{"formula": "gaseous SiCl3(OH)", "case": "name: trichloro(hydroxy)silane", "xc": "r2SCAN-D4//ωB97X-D3(BJ)", "remark": "not checked against measurements", "first vertical ionization energy [eV]": 11.08, "adiabatic ionization potential [eV]": 10.92, "adiabatic electron affinity (AEA) [eV]": 0.62, "vertical detachment energy (VDE) of the anion [eV]": 2.80}
{"formula": "gaseous WOF4(AsH3)", "case": "name: (arsine)tetrafluorooxotungsten", "xc": "ωB97M-V//ωB97X-D3(BJ)", "remark": "not checked against measurements", "first vertical ionization energy [eV]": 11.29, "adiabatic ionization potential [eV]": 9.70, "vertical electron affinity EA_v [eV]": 1.60, "adiabatic electron affinity (AEA) [eV]": 2.25, "vertical detachment energy (VDE) of the anion [eV]": 2.87}
{"formula": "gaseous GeH(NMe2)2", "case": "name: bis(dimethylamido)hydridogermanium", "xc": "B2GP-PLYP-D3(BJ)//ωB97X-D3(BJ)", "remark": "not checked against measurements", "first vertical ionization energy [eV]": 6.53, "adiabatic ionization potential [eV]": 5.74, "vertical electron affinity EA_v [eV]": 0.69, "adiabatic electron affinity (AEA) [eV]": 1.58, "vertical detachment energy (VDE) of the anion [eV]": 2.56}
{"formula": "gaseous Zn(SMe)2", "case": "name: bis(methanethiolato)zinc", "xc": "r2SCAN-D4//ωB97X-D3(BJ)", "remark": "not checked against measurements", "first vertical ionization energy [eV]": 8.36, "adiabatic ionization potential [eV]": 8.20, "adiabatic electron affinity (AEA) [eV]": 0.67, "vertical detachment energy (VDE) of the anion [eV]": 1.71}
{"formula": "gaseous Y(SiH3)Cl2", "case": "name: dichloro(silyl)yttrium", "xc": "ωB97M-V//ωB97X-D3(BJ)", "remark": "not checked against measurements", "first vertical ionization energy [eV]": 9.04, "adiabatic ionization potential [eV]": 8.28, "vertical electron affinity EA_v [eV]": 1.36, "adiabatic electron affinity (AEA) [eV]": 1.51, "vertical detachment energy (VDE) of the anion [eV]": 1.64}
{"formula": "gaseous Mo(dmae)2", "case": "name: bis(2-dimethylaminoethoxo)molybdenum", "xc": "PBE0-D3(BJ)//ωB97X-D3(BJ)", "remark": "not checked against measurements; a ground state's spin is unsure", "first vertical ionization energy [eV]": 5.33, "adiabatic ionization potential [eV]": 4.70}
{"formula": "gaseous CoCp(PH3)", "case": "name: (cyclopentadienyl)(phosphine)cobalt", "xc": "B2GP-PLYP-D3(BJ)//ωB97X-D3(BJ)", "remark": "not checked against measurements", "first vertical ionization energy [eV]": 6.98, "adiabatic ionization potential [eV]": 6.78}
{"formula": "gaseous SiF2(OEt)", "case": "name: ethoxodifluorosilicon", "xc": "CCSD(T)//ωB97X-D3(BJ)", "remark": "not checked against measurements", "first vertical ionization energy [eV]": 9.25, "adiabatic ionization potential [eV]": 7.67, "vertical electron affinity EA_v [eV]": 1.16, "adiabatic electron affinity (AEA) [eV]": 2.05, "vertical detachment energy (VDE) of the anion [eV]": 2.97}
{"formula": "gaseous Al(NH2)2", "case": "name: diamidoaluminium", "xc": "B2GP-PLYP-D3(BJ)//ωB97X-D3(BJ)", "remark": "not checked against measurements", "first vertical ionization energy [eV]": 7.73, "adiabatic ionization potential [eV]": 6.61, "vertical electron affinity EA_v [eV]": 0.65, "adiabatic electron affinity (AEA) [eV]": 0.95, "vertical detachment energy (VDE) of the anion [eV]": 1.24}
{"formula": "gaseous YCl3(CO)", "case": "name: carbonyltrichloroyttrium", "xc": "ωB97M-V//ωB97X-D3(BJ)", "remark": "not checked against measurements", "first vertical ionization energy [eV]": 11.33, "adiabatic ionization potential [eV]": 10.39, "vertical electron affinity EA_v [eV]": 0.82, "adiabatic electron affinity (AEA) [eV]": 1.81, "vertical detachment energy (VDE) of the anion [eV]": 2.61}
{"formula": "gaseous InH2(NEtMe)", "case": "name: (ethylmethylamido)dihydridoindium", "xc": "B2GP-PLYP-D3(BJ)//ωB97X-D3(BJ)", "remark": "not checked against measurements", "first vertical ionization energy [eV]": 7.83, "adiabatic ionization potential [eV]": 7.30, "adiabatic electron affinity (AEA) [eV]": 0.39, "vertical detachment energy (VDE) of the anion [eV]": 1.14}
{"formula": "gaseous Ta(NMe2)3", "case": "name: tris(dimethylamido)tantalum", "xc": "r2SCAN-D4//ωB97X-D3(BJ)", "remark": "not checked against measurements", "first vertical ionization energy [eV]": 4.80, "adiabatic ionization potential [eV]": 4.74}
{"formula": "gaseous MoH(CO)5", "case": "name: pentacarbonylhydridomolybdenum", "xc": "r2SCAN-D4//ωB97X-D3(BJ)", "remark": "not checked against measurements", "first vertical ionization energy [eV]": 8.46, "adiabatic ionization potential [eV]": 7.47, "vertical electron affinity EA_v [eV]": 2.77, "adiabatic electron affinity (AEA) [eV]": 3.31, "vertical detachment energy (VDE) of the anion [eV]": 3.70}
{"formula": "gaseous SiH3(NiPr2)", "case": "name: (diisopropylamino)silane (DIPAS)", "xc": "ωB97M-V//ωB97X-D3(BJ)", "remark": "not checked against measurements", "first vertical ionization energy [eV]": 8.07, "adiabatic ionization potential [eV]": 7.68}
{"formula": "gaseous SnMe3(NSi2H6)", "case": "name: (disilylamido)trimethyltin", "xc": "PBE0-D3(BJ)//ωB97X-D3(BJ)", "remark": "not checked against measurements", "first vertical ionization energy [eV]": 8.56, "adiabatic ionization potential [eV]": 8.13}
{"formula": "gaseous SiMe3(NHMe)", "case": "name: trimethyl(methylamino)silane", "xc": "B2GP-PLYP-D3(BJ)//ωB97X-D3(BJ)", "remark": "not checked against measurements", "first vertical ionization energy [eV]": 8.55, "adiabatic ionization potential [eV]": 8.02}
{"formula": "gaseous BH(NEt2)", "case": "name: (diethylamido)hydridoboron", "xc": "CCSD(T)//ωB97X-D3(BJ)", "remark": "not checked against measurements", "first vertical ionization energy [eV]": 7.33, "adiabatic ionization potential [eV]": 6.07}
{"formula": "gaseous GeMe3", "case": "name: trimethylgermanium", "xc": "B2GP-PLYP-D3(BJ)//ωB97X-D3(BJ)", "remark": "not checked against measurements", "first vertical ionization energy [eV]": 7.25, "adiabatic ionization potential [eV]": 6.25, "vertical electron affinity EA_v [eV]": 0.47, "adiabatic electron affinity (AEA) [eV]": 1.16, "vertical detachment energy (VDE) of the anion [eV]": 1.69}
{"formula": "gaseous BMe3(NCMe)", "case": "name: (acetonitrile)trimethylboron", "xc": "PBE0-D3(BJ)//ωB97X-D3(BJ)", "remark": "not checked against measurements", "first vertical ionization energy [eV]": 9.04, "adiabatic ionization potential [eV]": 7.98, "adiabatic electron affinity (AEA) [eV]": 0.31, "vertical detachment energy (VDE) of the anion [eV]": 1.72}
{"formula": "gaseous Al(NEt2)3", "case": "name: tris(diethylamido)aluminium", "xc": "B2GP-PLYP-D3(BJ)//ωB97X-D3(BJ)", "first vertical ionization energy [eV]": 7.60}
{"formula": "gaseous TaCl5(thf)", "case": "name: pentachloro(tetrahydrofuran)tantalum", "xc": "r2SCAN-D4//ωB97X-D3(BJ)", "remark": "not checked against measurements", "first vertical ionization energy [eV]": 9.63, "adiabatic ionization potential [eV]": 9.25, "vertical electron affinity EA_v [eV]": 1.69, "adiabatic electron affinity (AEA) [eV]": 1.97, "vertical detachment energy (VDE) of the anion [eV]": 2.19}
{"formula": "gaseous TiH", "case": "name: titanium monohydride", "xc": "PBE0-D3(BJ)//ωB97X-D3(BJ)", "remark": "not checked against measurements", "first vertical ionization energy [eV]": 6.71, "adiabatic ionization potential [eV]": 6.70, "vertical electron affinity EA_v [eV]": 0.55, "adiabatic electron affinity (AEA) [eV]": 0.57, "vertical detachment energy (VDE) of the anion [eV]": 0.60}
{"formula": "gaseous HfCl3(OiPr)", "case": "name: trichloro(isopropoxo)hafnium", "xc": "PBE0-D3(BJ)//ωB97X-D3(BJ)", "remark": "not checked against measurements", "first vertical ionization energy [eV]": 10.52, "adiabatic ionization potential [eV]": 9.94, "adiabatic electron affinity (AEA) [eV]": 0.58, "vertical detachment energy (VDE) of the anion [eV]": 2.03}
{"formula": "gaseous NiS", "case": "name: nickel monosulfide", "xc": "r2SCAN-D4//ωB97X-D3(BJ)", "remark": "not checked against measurements", "first vertical ionization energy [eV]": 8.80, "adiabatic ionization potential [eV]": 8.96}
{"formula": "gaseous LaH2(NH2)", "case": "name: amidodihydridolanthanum", "xc": "CCSD(T)//ωB97X-D3(BJ)", "remark": "not checked against measurements", "first vertical ionization energy [eV]": 8.53, "AIE (cation rearranges) [eV]": 6.43, "vertical electron affinity EA_v [eV]": 0.51, "adiabatic electron affinity (AEA) [eV]": 0.64, "vertical detachment energy (VDE) of the anion [eV]": 0.71}
{"formula": "gaseous BH3(PH3)", "case": "name: trihydrido(phosphine)boron", "xc": "B2GP-PLYP-D3(BJ)//ωB97X-D3(BJ)", "remark": "not checked against measurements", "first vertical ionization energy [eV]": 11.15, "adiabatic ionization potential [eV]": 9.44}
{"formula": "gaseous Ir(MeCp)", "case": "name: (methylcyclopentadienyl)iridium", "xc": "PBE0-D3(BJ)//ωB97X-D3(BJ)", "remark": "not checked against measurements", "first vertical ionization energy [eV]": 6.39, "adiabatic ionization potential [eV]": 6.22, "vertical electron affinity EA_v [eV]": 0.96, "adiabatic electron affinity (AEA) [eV]": 1.08, "vertical detachment energy (VDE) of the anion [eV]": 1.16}
{"formula": "gaseous WOCl3", "case": "name: trichlorooxotungsten", "xc": "PBE0-D3(BJ)//ωB97X-D3(BJ)", "remark": "not checked against measurements", "first vertical ionization energy [eV]": 8.44, "adiabatic ionization potential [eV]": 7.99, "vertical electron affinity EA_v [eV]": 1.99, "adiabatic electron affinity (AEA) [eV]": 2.36, "vertical detachment energy (VDE) of the anion [eV]": 2.87}
{"formula": "gaseous GeCl3(O2CH)", "case": "name: trichloro(formato)germane", "xc": "PBE0-D3(BJ)//ωB97X-D3(BJ)", "remark": "not checked against measurements", "first vertical ionization energy [eV]": 10.99, "adiabatic ionization potential [eV]": 10.23, "vertical electron affinity EA_v [eV]": 0.49, "adiabatic electron affinity (AEA) [eV]": 2.00, "vertical detachment energy (VDE) of the anion [eV]": 3.69}
{"formula": "gaseous Ge(SiH3)4", "case": "name: tetrakis(silyl)germane", "xc": "ωB97M-V//ωB97X-D3(BJ)", "first vertical ionization energy [eV]": 9.52}
{"formula": "gaseous Mo(cod)(CO)3", "case": "name: tricarbonyl(1,5-cyclooctadiene)molybdenum", "xc": "ωB97M-V//ωB97X-D3(BJ)", "remark": "not checked against measurements", "first vertical ionization energy [eV]": 6.91, "vertical electron affinity EA_v [eV]": 1.06, "adiabatic electron affinity (AEA) [eV]": 1.33, "vertical detachment energy (VDE) of the anion [eV]": 1.68}
{"formula": "gaseous AlCl2(StBu)", "case": "name: (tert-butanethiolato)dichloroaluminium", "xc": "ωB97M-V//ωB97X-D3(BJ)", "remark": "not checked against measurements", "first vertical ionization energy [eV]": 9.45, "adiabatic ionization potential [eV]": 8.92, "adiabatic electron affinity (AEA) [eV]": 0.94, "vertical detachment energy (VDE) of the anion [eV]": 2.08}